CoAg3 (#221) by EAM (force field) → bulk modulus 126 GPa
LaCoSn (#129) by DFT (LDA) → bulk modulus 74 GPa
CdMg4S2Se3 (I-4m2) by DFT-PBEsol → bulk modulus 53 GPa
AgCuF6 (#149) by PET-MAD-S 1.6 (machine-learned potential) → bulk modulus 68 GPa